Calculated properties

Crystal  Symmetry  Case  Functional  Remark  ³¹P Fermi contact hyperfine constant [MHz]  Axial hyperfine parameter b of phosphorus-31 (with A∥ = a + 2b) [MHz]
zinc-blende gallium monophosphide  F-43m  V_Ga-O_P complex, charge -1, spin 1/2, about C1 symmetry, nucleus: P with 3 Ga at 2.33 to 2.37 Å, with the most spin  r2SCAN on HSE06 geometries  the isotropic part lacks core polarization  533  122